DFT results

Calculations on AlB6N6P in Fmm2 with r2SCAN+D3(BJ) yield a D(E) averaged from about 0.4 eV below to about 0.4 eV above E<sub>F</sub> of 0.050 states/eV per atom.

Calculations on HfZr<sub>2</sub>TiN<sub>4</sub> in No. 22 with DFT (LDA) yield a D(E) averaged from about 0.4 eV below to about 0.4 eV above E<sub>F</sub> of 0.363 states/eV per atom.

With DFT-PBE, we obtain for TaNb<sub>2</sub>Co<sub>8</sub>Ni in No. 25 (remark: doubtful) a D(E) averaged from about 0.4 eV below to about 0.4 eV above E<sub>F</sub> of 0.852 states/eV per atom and a near-E<sub>F</sub> spin polarization of -33.25 %.

Calculations on MoReSn<sub>2</sub>Se<sub>8</sub> in No. 156 with DFT-PBEsol yield a D(E) averaged from about 0.4 eV below to about 0.4 eV above E<sub>F</sub> of 0.415 states/eV per atom.

Calculations on PbRuSe<sub>4</sub> in No. 65 with DFT-PBE yield a D(E) averaged from about 0.4 eV below to about 0.4 eV above E<sub>F</sub> of 1.170 states/eV per atom and a maximum site-projected spin moment of 0.444 μB.

Calculations on Ti3Rh5 in Pbam (+1.12% shear strain between [100] and [001]) with DFT-PBE yield a D(E) averaged from about 0.4 eV below to about 0.4 eV above E<sub>F</sub> of 0.541 states/eV per atom, a strain energy of 0.561 meV/atom and a τ of 1.091 GPa.

With DFT-PBE, we obtain for FeNbAs<sub>2</sub>Cl<sub>2</sub> in No. 187 (collinear AFM, moments changing sign from one (10-10) plane to the next) a D(E) averaged from about 0.4 eV below to about 0.4 eV above E<sub>F</sub> of 0.460 states/eV per atom and a maximum site-projected spin moment of 1.648 μB.

With DFT (LDA), we obtain for cubic Ti<sub>2</sub>C (+0.5% biaxial strain parallel to (001)) a D(E) averaged from about 0.4 eV below to about 0.4 eV above E<sub>F</sub> of 0.529 states/eV per atom.